We ran r²SCAN+rVV10 on MgCa$_2$PAs (100) (Cmc2$_1$, #36) (8.4 Å thick) and found that its ionization potential is 3.9 eV.

When BiKO$_2$ (100) (C2/c, #15) (9.6 Å thick) is calculated with mTASK, the ionization potential is 5.0 eV.